MoP (molybdenum monophosphide) in No. 187, free-standing (10-10) nanofilm (thickness 1.12 nm), 8 atomic layers, unlike faces with the top one P-terminated, 300 K, current along [1-210] by RPBE on rescaled r2SCAN geometries (remark: not checked against measurements) => ballistic conductance divided by width (G_b/W) 8.16 G₀/nm, ballistic electrical conductance divided by cross-section area 0.560 ×10¹⁵ S/m², (G_bal/A)/(G_bal/A)_bulk 0.927, σ/σ_bulk (same constant τ) 0.518
NiAl (nickel monoaluminide) in No. 221, free-standing (110) nanofilm (thickness 1.42 nm), 7 atomic layers, 300 K, current along [1-10] by r²SCAN (remark: not checked against measurements) => G_ball/W (ΔE_F = -0.2 eV) 15.2 G₀/nm, G_ball/W (ΔE_F = -0.1 eV) 15.6 G₀/nm, G_ball/W (ΔE_F = +0.1 eV) 17.1 G₀/nm, G_ball/W (ΔE_F = +0.2 eV) 17.3 G₀/nm
Ir in Fm-3m, free-standing 1.09 nm thick (110) film, 8 atomic layers, 300 K, current along [1-10] by PBEsol + non-self-consistent spin-orbit coupling on rescaled r2SCAN geometries (remark: not checked against measurements; a lower magnetic state may have been missed; functionals differ widely on its moments) => ballistic conductance divided by width (G_b/W) 18.8 G₀/nm, ballistic electrical conductance divided by cross-section area 1.35 ×10¹⁵ S/m², (G_bal/A)/(G_bal/A)_bulk 0.693, σ/σ_bulk (same constant τ) 0.476
PtAl intermetallic in No. 198, free-standing (100) nanofilm (thickness 2.19 nm), 18 atomic layers, both faces Al/Pt-terminated and cut 0.92 Å above the next Al/Pt layer, 300 K, current along the less conductive in-plane <100> axis by RPBE on rescaled r2SCAN geometries (remark: not checked against measurements) => ballistic conductance divided by width (G_b/W) 5.69 G₀/nm, ballistic electrical conductance divided by cross-section area 0.198 ×10¹⁵ S/m², (G_bal/A)/(G_bal/A)_bulk 0.855, σ/σ_bulk (same constant τ) 0.809
RuAl in Pm-3m, free-standing 2.95 nm thick (110) film, 14 atomic layers, 300 K, current along [001] by PBEsol on rescaled r2SCAN geometries (remark: not checked against measurements; functionals differ widely on its moments) => G_ball/W (ΔE_F = -0.2 eV) 46.4 G₀/nm, G_ball/W (ΔE_F = -0.1 eV) 46.7 G₀/nm, G_ball/W (ΔE_F = +0.1 eV) 43.9 G₀/nm, G_ball/W (ΔE_F = +0.2 eV) 39.1 G₀/nm
Mo in Im-3m, free-standing 1.12 nm thick (110) film, 5 atomic layers, 300 K, current along [001] by PBEsol on rescaled r2SCAN geometries (remark: not checked against measurements) => G_ball/W (ΔE_F = -0.2 eV) 20.1 G₀/nm, G_ball/W (ΔE_F = -0.1 eV) 19.9 G₀/nm, G_ball/W (ΔE_F = +0.1 eV) 23.1 G₀/nm, G_ball/W (ΔE_F = +0.2 eV) 25.7 G₀/nm
RhAl in Pm-3m, free-standing 1.05 nm thick (110) film, 5 atomic layers, with 8 H atoms/nm² adsorbed in an ordered layer on the top face, 300 K, current along [1-10] by RPBE on rescaled r2SCAN geometries (remark: not checked against measurements) => G_ball/W (ΔE_F = -0.2 eV) 6.01 G₀/nm, G_ball/W (ΔE_F = -0.1 eV) 5.84 G₀/nm, G_ball/W (ΔE_F = +0.1 eV) 4.97 G₀/nm, G_ball/W (ΔE_F = +0.2 eV) 5.30 G₀/nm
Cu (copper) in No. 225, free-standing (110) nanofilm (thickness 0.88 nm), 7 atomic layers, 300 K, current along [1-10] by PBEsol on rescaled r2SCAN geometries (remark: not checked against measurements) => ballistic conductance divided by width (G_b/W) 14.0 G₀/nm, ballistic electrical conductance divided by cross-section area 1.23 ×10¹⁵ S/m², (G_bal/A)/(G_bal/A)_bulk 1.04, σ/σ_bulk (same constant τ) 1.01
WC in P-6m2, free-standing 4.97 nm thick (0001) film, 35 atomic layers, both faces W-terminated, 300 K, current along [11-20] by RPBE on rescaled r2SCAN geometries (remark: not checked against measurements; its bands differ slightly from the self-consistent ones) => G_ball/W (ΔE_F = -0.2 eV) 25.1 G₀/nm, G_ball/W (ΔE_F = -0.1 eV) 22.4 G₀/nm, G_ball/W (ΔE_F = +0.1 eV) 16.5 G₀/nm, G_ball/W (ΔE_F = +0.2 eV) 14.6 G₀/nm
MoSi2 (moly disilicide) in No. 139, free-standing (110) nanofilm (thickness 0.68 nm), 3 atomic layers, with 5.6 N atoms/nm² adsorbed in an ordered layer on the top face, 300 K, current along [1-1-1] by PBEsol on rescaled r2SCAN geometries (remark: not checked against measurements) => G_ball/W (ΔE_F = -0.2 eV) 4.46 G₀/nm, G_ball/W (ΔE_F = -0.1 eV) 4.68 G₀/nm, G_ball/W (ΔE_F = +0.1 eV) 3.29 G₀/nm, G_ball/W (ΔE_F = +0.2 eV) 2.79 G₀/nm
TiSi2 in Fddd, free-standing 0.64 nm thick (001) film, with a the shortest axis and c the longest, 3 atomic layers, with 5.1 Cl atoms/nm² adsorbed in an ordered layer on the top face, 300 K, current along [1-10] by RPBE on rescaled r2SCAN geometries (remark: not checked against measurements) => G_ball/W (ΔE_F = -0.2 eV) 3.28 G₀/nm, G_ball/W (ΔE_F = -0.1 eV) 4.09 G₀/nm, G_ball/W (ΔE_F = +0.1 eV) 5.02 G₀/nm, G_ball/W (ΔE_F = +0.2 eV) 5.31 G₀/nm
CoSi2 (cobalt disilicide) in No. 225, free-standing (111) nanofilm (thickness 1.23 nm), 12 atomic layers, both faces Si-terminated and cut 0.77 Å above the next Co layer, with 8.2 H atoms/nm² adsorbed in an ordered layer on the top face, 300 K, current along [1-21] by r²SCAN (remark: not checked against measurements) => ballistic conductance divided by width (G_b/W) 11.3 G₀/nm, ballistic electrical conductance divided by cross-section area 0.714 ×10¹⁵ S/m², (G_bal/A)/(G_bal/A)_bulk 0.879, σ/σ_bulk (same constant τ) 0.685, ballistic conductance ratio G/G_clean (same crystallographic direction) 0.839
Rh in Fm-3m, free-standing 1.14 nm thick (100) film, 6 atomic layers, with 6.9 H atoms/nm² adsorbed in an ordered layer on the top face, 300 K, current along [011] by PBEsol on rescaled r2SCAN geometries (remark: not checked against measurements) => G_ball/W (ΔE_F = -0.2 eV) 21.6 G₀/nm, G_ball/W (ΔE_F = -0.1 eV) 20.8 G₀/nm, G_ball/W (ΔE_F = +0.1 eV) 20.7 G₀/nm, G_ball/W (ΔE_F = +0.2 eV) 22.6 G₀/nm
CoSi (cobalt monosilicide) in No. 198, free-standing (100) nanofilm (thickness 0.66 nm), 12 atomic layers, both faces Co/Si-terminated and cut 0.87 Å above the next Co/Si layer, with 5.2 O atoms/nm² adsorbed in an ordered layer on the top face, 300 K, current along the less conductive in-plane <100> axis by RPBE on rescaled r2SCAN geometries (remark: not checked against measurements) => ballistic conductance divided by width (G_b/W) 1.56 G₀/nm, ballistic electrical conductance divided by cross-section area 0.181 ×10¹⁵ S/m², (G_bal/A)/(G_bal/A)_bulk 2.40, σ/σ_bulk (same constant τ) 2.04, relative contribution of the majority spin channel to the total ballistic conductance 76 %
Mo3Al in Pm-3n, free-standing 0.43 nm thick (100) film, 3 atomic layers, both faces Al/Mo-terminated, 300 K, current along the more conductive in-plane <100> axis by r²SCAN (remark: not checked against measurements; magnetic here, unlike the bulk, perhaps spuriously; functionals differ widely on its moments) => G_ball/W (ΔE_F = -0.2 eV) 4.98 G₀/nm, G_ball/W (ΔE_F = -0.1 eV) 4.90 G₀/nm, G_ball/W (ΔE_F = +0.1 eV) 4.00 G₀/nm, G_ball/W (ΔE_F = +0.2 eV) 3.96 G₀/nm
Nb (columbium) in No. 229, free-standing (110) nanofilm (thickness 2.35 nm), 10 atomic layers, 300 K, current along [001] by PBEsol + non-self-consistent spin-orbit coupling on rescaled r2SCAN geometries (remark: not checked against measurements) => ballistic conductance divided by width (G_b/W) 51.6 G₀/nm, ballistic electrical conductance divided by cross-section area 1.72 ×10¹⁵ S/m², (G_bal/A)/(G_bal/A)_bulk 0.872, σ/σ_bulk (same constant τ) 0.793
TaN (tantalum(III) nitride) in No. 187, free-standing (0001) nanofilm (thickness 0.72 nm), 5 atomic layers, both faces Ta-terminated, with 6.7 O atoms/nm² adsorbed in an ordered layer on the top face, 300 K, current along [1-100] by r²SCAN (remark: not checked against measurements; a slightly lower magnetic state may exist) => G_ball/W (ΔE_F = -0.2 eV) 7.97 G₀/nm, G_ball/W (ΔE_F = -0.1 eV) 8.00 G₀/nm, G_ball/W (ΔE_F = +0.1 eV) 6.39 G₀/nm, G_ball/W (ΔE_F = +0.2 eV) 5.38 G₀/nm
NbAs (niobium monoarsenide) in No. 109, free-standing (001) nanofilm (thickness 1.18 nm), 8 atomic layers, unlike faces with the top one Nb-terminated, with 8.3 F atoms/nm² adsorbed in an ordered layer on the top face, 300 K, current along the more conductive in-plane <100> axis by RPBE on rescaled r2SCAN geometries (remark: not checked against measurements) => G_ball/W (ΔE_F = -0.2 eV) 8.76 G₀/nm, G_ball/W (ΔE_F = -0.1 eV) 8.63 G₀/nm, G_ball/W (ΔE_F = +0.1 eV) 5.37 G₀/nm, G_ball/W (ΔE_F = +0.2 eV) 3.65 G₀/nm
Al3Sc (scandium trialuminide) in No. 221, free-standing (100) nanofilm (thickness 0.61 nm), 3 atomic layers, both faces Al-terminated, with 6 Cl atoms/nm² adsorbed in an ordered layer on the top face, 300 K, current along [011] by RPBE on rescaled r2SCAN geometries (remark: not checked against measurements) => G_ball/W (ΔE_F = -0.2 eV) 4.72 G₀/nm, G_ball/W (ΔE_F = -0.1 eV) 4.75 G₀/nm, G_ball/W (ΔE_F = +0.1 eV) 4.50 G₀/nm, G_ball/W (ΔE_F = +0.2 eV) 4.36 G₀/nm
NiSi2 (nickel disilicide) in No. 225, free-standing (111) nanofilm (thickness 0.62 nm), 6 atomic layers, both faces Si-terminated and cut 0.78 Å above the next Ni layer, with 8 Cl atoms/nm² adsorbed in an ordered layer on the top face, 300 K, current along [1-21] by RPBE on rescaled r2SCAN geometries (remark: not checked against measurements) => ballistic conductance divided by width (G_b/W) 5.43 G₀/nm, ballistic electrical conductance divided by cross-section area 0.665 ×10¹⁵ S/m², (G_bal/A)/(G_bal/A)_bulk 1.07, σ/σ_bulk (same constant τ) 0.985
IrAl in Pm-3m, free-standing 0.64 nm thick (110) film, 3 atomic layers, with 7.9 H atoms/nm² adsorbed in an ordered layer on the top face, 300 K, current along [1-10] by r²SCAN (remark: not checked against measurements) => G_ball/W (ΔE_F = -0.2 eV) 5.22 G₀/nm, G_ball/W (ΔE_F = -0.1 eV) 4.83 G₀/nm, G_ball/W (ΔE_F = +0.1 eV) 3.71 G₀/nm, G_ball/W (ΔE_F = +0.2 eV) 3.39 G₀/nm
Pt (platinum) in No. 225, free-standing (110) nanofilm (thickness 3.05 nm), 22 atomic layers, 300 K, current along [001] by RPBE on rescaled PBEsol geometries (remark: not checked against measurements) => G_ball/W (ΔE_F = -0.2 eV) 66.8 G₀/nm, G_ball/W (ΔE_F = -0.1 eV) 68.3 G₀/nm, G_ball/W (ΔE_F = +0.1 eV) 53.1 G₀/nm, G_ball/W (ΔE_F = +0.2 eV) 42.8 G₀/nm
Ru (elemental ruthenium) in No. 194, free-standing (0001) nanofilm (thickness 1.07 nm), 5 atomic layers, with 7.9 O atoms/nm² adsorbed in an ordered layer on the top face, 300 K, current along [1-100] by RPBE on rescaled r2SCAN geometries (remark: not checked against measurements) => ballistic conductance divided by width (G_b/W) 18.4 G₀/nm, ballistic electrical conductance divided by cross-section area 1.33 ×10¹⁵ S/m², (G_bal/A)/(G_bal/A)_bulk 0.960, σ/σ_bulk (same constant τ) 0.667, ballistic conductance ratio G/G_clean (same crystallographic direction) 0.775
Co in Fm-3m, free-standing 1.8 nm thick (111) film, 9 atomic layers, 300 K, current along [1-21] by r2SCAN on rescaled PBEsol geometries (remark: not checked against measurements; a lower magnetic state may have been missed) => ballistic conductance divided by width (G_b/W) 25.3 G₀/nm, ballistic electrical conductance divided by cross-section area 1.07 ×10¹⁵ S/m², (G_bal/A)/(G_bal/A)_bulk 0.847, σ/σ_bulk (same constant τ) 0.858, relative contribution of the majority spin channel to the total ballistic conductance 49 %
CuAl2 (copper dialuminide) in No. 140, free-standing (100) nanofilm (thickness 0.8 nm), 8 atomic layers, both faces Al-terminated and cut 1.09 Å above the next Al layer, with 3.5 F atoms/nm² adsorbed in an ordered layer on the top face, 300 K, current along [001] by PBEsol on rescaled r2SCAN geometries (remark: not checked against measurements) => ballistic conductance divided by width (G_b/W) 7.93 G₀/nm, ballistic electrical conductance divided by cross-section area 0.767 ×10¹⁵ S/m², (G_bal/A)/(G_bal/A)_bulk 0.671, σ/σ_bulk (same constant τ) 0.536, ballistic conductance ratio G/G_clean (same crystallographic direction) 0.947
RuSi (ruthenium monosilicide) in No. 221, free-standing (110) nanofilm (thickness 0.41 nm), 2 atomic layers, 300 K, current along [001] by RPBE on rescaled r2SCAN geometries (remark: not checked against measurements) => G_ball/W (ΔE_F = -0.2 eV) 5.50 G₀/nm, G_ball/W (ΔE_F = -0.1 eV) 5.09 G₀/nm, G_ball/W (ΔE_F = +0.1 eV) 5.01 G₀/nm, G_ball/W (ΔE_F = +0.2 eV) 4.77 G₀/nm
W in Im-3m, free-standing 0.22 nm thick (110) film, 1 atomic layer, 300 K, current along [001] by RPBE on rescaled r2SCAN geometries (remark: not checked against measurements) => ballistic conductance divided by width (G_b/W) 9.69 G₀/nm, ballistic electrical conductance divided by cross-section area 3.32 ×10¹⁵ S/m², (G_bal/A)/(G_bal/A)_bulk 3.69, σ/σ_bulk (same constant τ) 2.97
NiSi (nickel monosilicide) in No. 62, free-standing (010) nanofilm (thickness 1.84 nm), 11 atomic layers, 300 K, current along [100] by r²SCAN (remark: not checked against measurements) => G_ball/W (ΔE_F = -0.2 eV) 12.6 G₀/nm, G_ball/W (ΔE_F = -0.1 eV) 13.3 G₀/nm, G_ball/W (ΔE_F = +0.1 eV) 14.1 G₀/nm, G_ball/W (ΔE_F = +0.2 eV) 14.1 G₀/nm
ruthenium silicide (Ru2Si) in No. 62, free-standing (100) nanofilm (thickness 0.44 nm), 10 atomic layers, both faces Ru-terminated and cut 0.18 Å above the next Si layer, 300 K, current along [001] by r²SCAN (remark: not checked against measurements; magnetic here, unlike the bulk, perhaps spuriously; functionals differ widely on its moments; a lower magnetic state may have been missed) => ballistic conductance divided by width (G_b/W) 2.68 G₀/nm, ballistic electrical conductance divided by cross-section area 0.472 ×10¹⁵ S/m², (G_bal/A)/(G_bal/A)_bulk 0.872, σ/σ_bulk (same constant τ) 0.655, relative contribution of the majority spin channel to the total ballistic conductance 30 %
Os (osmium) in No. 194, free-standing (10-10) nanofilm (thickness 1.9 nm), 16 atomic layers, both faces Os-terminated and cut 0.79 Å above the next layer, 300 K, current along [0001] by PBEsol on rescaled r2SCAN geometries (remark: not checked against measurements; functionals differ widely on its moments) => ballistic conductance divided by width (G_b/W) 22.9 G₀/nm, ballistic electrical conductance divided by cross-section area 0.938 ×10¹⁵ S/m², (G_bal/A)/(G_bal/A)_bulk 0.649, σ/σ_bulk (same constant τ) 0.450
IrSi (iridium monosilicide) in No. 62, free-standing (101) nanofilm (thickness 0.42 nm), 6 atomic layers, both faces Ir-terminated and cut 0.21 Å above the next Si layer, 300 K, current along [10-1] by PBEsol + non-self-consistent spin-orbit coupling on rescaled r2SCAN geometries (remark: not checked against measurements; partly reconstructed from the ideal cut) => G_ball/W (ΔE_F = -0.2 eV) 1.93 G₀/nm, G_ball/W (ΔE_F = -0.1 eV) 2.01 G₀/nm, G_ball/W (ΔE_F = +0.1 eV) 1.34 G₀/nm, G_ball/W (ΔE_F = +0.2 eV) 1.14 G₀/nm
WSi2 (tungsten silicide) in No. 139, free-standing (110) nanofilm (thickness 0.68 nm), 3 atomic layers, with 5.6 O atoms/nm² adsorbed in an ordered layer on the top face, 300 K, current along [1-10] by PBEsol + non-self-consistent spin-orbit coupling on rescaled r2SCAN geometries (remark: not checked against measurements) => ballistic conductance divided by width (G_b/W) 5.83 G₀/nm, ballistic electrical conductance divided by cross-section area 0.664 ×10¹⁵ S/m², (G_bal/A)/(G_bal/A)_bulk 5.03, σ/σ_bulk (same constant τ) 2.24, ballistic conductance ratio G/G_clean (same crystallographic direction) 0.894